At the DD-PBE0 on HSE06 geometries level, interstitial Hf in diamond cubic Si (Fd-3m) (charge +2, spin 1, about C3v symmetry, nucleus: Si with 4 Si at 2.34 to 2.45 Å and 1 Hf at 2.85 Å, 2.85 Å from the atom with the most spin, mean of 3 alike) (remark: the ground state is unsure) shows a ∫(ρ↑ − ρ↓) dV over the atom's Voronoi cell of 0.118 electrons.